Calculated properties

PBEsol predicts that WMo3N4 in P-3m1 (remark: doubtful: it includes the strain energy of another functional's geometry) has a configurational energy (P-6m2 ordering taken as zero) of -36.29 meV per atom.

Stillinger-Weber (force field) gives CdHgZn3S5 in R3m ((11-20) in-plane biaxial strain of -2.25%) a cell volume per atom of 21 Å3/atom.